DFT results

SrZnGa2Sn [Imm2], (100) surface, 6.7 Å film / r2SCAN+SOC / work function 4.03 eV
VCr₂Mn₃ [#123], (110)-oriented surface, film 9.9 angstroms in thickness / BEEF-vdW / work function 4.88 eV
TiMnSb [#62], (010)-oriented surface, film 3.8 angstroms in thickness / r²SCAN (remark: doubtful) / work function 4.13 eV
Rb₂NaP [#194], (101̄0)-oriented surface, film 18.2 angstroms in thickness / r²SCAN / work function 2.23 eV
NiCu₂Sn₄ [#12], (010)-oriented surface, film 8.2 angstroms in thickness / HSE / work function 4.53 eV
Pd₄Au₃Sn₂ [#12], (001)-oriented surface, film 8.4 angstroms in thickness / r2SCAN+SOC / work function 4.93 eV
Sc₂Ti₂Sn₂N [#139], (001)-oriented surface, film 7.4 angstroms in thickness / TASK / work function 3.03 eV
TiPdNiSn [#216], (110)-oriented surface, film 8.8 angstroms in thickness / DFT-LDA / work function 4.66 eV
Ti₃Ru [#63], (010)-oriented surface, film 13.3 angstroms in thickness / GGA-PBEsol / work function 4.20 eV
CoPtNi₂ [#99], (110)-oriented surface, film 7.4 angstroms in thickness / HSE / work function 4.74 eV
Si2Te3, neutral Te-on-Si antisite (4-fold site) in a sheet, 30-atom cell / HSE (remark: doubtful) / work function 4.54 eV
Ag₄CuAl₃ [#10], (110)-oriented surface, film 9.8 angstroms in thickness / DFT-LDA / work function 4.65 eV
CaSc₄Ga₅ [#123], (110)-oriented surface, film 9.5 angstroms in thickness / r²SCAN / work function 3.65 eV
La5AgZn4, (110) film, about 8 Å thick, with Au for the outermost Ag / HSE / work function 3.13 eV
Mg₅Zn [#123], (110)-oriented surface, film 11.2 angstroms in thickness / r2SCAN-L / work function 3.70 eV
Sr₂Ni₂As₂N [#12], (010)-oriented surface, film 9.9 angstroms in thickness / r²SCAN / work function 3.75 eV
La₂AgSi₂ [#12], (010)-oriented surface, film 8.9 angstroms in thickness / r²SCAN / work function 3.16 eV
LaAuCuGa2 [P4/nmm], (110) surface, 8.7 Å film / HSE / work function 3.89 eV
NbIr₂Cu, film with its surfaces parallel to the (100) planes, thickness ≈ 8 Å, indexed as {110} in the underlying tetragonal cell, Zn substituted for the outermost Cu / rev-vdW-DF2 / work function 4.94 eV
BaMn₂Bi₂ [#139], (101)-oriented surface, film 8.6 angstroms in thickness / GGA-PBEsol (remark: not the ground state) / work function 3.98 eV
ZrAu [#129], (100)-oriented surface, film 12.3 angstroms in thickness / r2SCAN+SOC / work function 3.52 eV
IrPdGe₂ [#31], (100)-oriented surface, film 10.9 angstroms in thickness / vdW-DF3-opt2 / work function 4.87 eV
Ni₇Ge₂Si [#139], (100)-oriented surface, film 7.2 angstroms in thickness / N12 / work function 4.27 eV
L12 Pd₃Sn [#221], (311)-oriented surface, film 7.2 angstroms in thickness / EV93 / work function 3.92 eV
Y₃Sc₂, film with its surfaces parallel to the (001) planes, ~8 Å thick ({11-21} of the parent hexagonal lattice), outermost Sc replaced by La / GGA-PBEsol / work function 2.87 eV
Pt₃Cu₂ [#164], (101̄0)-oriented surface, film 9.4 angstroms in thickness / r2SCAN+SOC / work function 5.07 eV
L12 trinickel aluminide, (311)-oriented surface, film 6.4 angstroms in thickness / GGA-PBEsol / work function 4.59 eV
YRhAu2 [I-4m2], (100) surface, 10.4 Å film / DFT-LDA / work function 3.90 eV
InSnBi [P3m1], (11-20) surface, 6.8 Å film / TM / work function 3.87 eV
MgAuIn [#216], (110)-oriented surface, film 9.1 angstroms in thickness / r2SCAN+SOC / work function 4.14 eV
Hf₂WTiO₈ [#44], (010)-oriented surface, film 10.1 angstroms in thickness / r²SCAN / work function 3.88 eV
ruthenium monoboride [#194], (101̄0)-oriented surface, film 7.4 angstroms in thickness / SG4 / work function 5.01 eV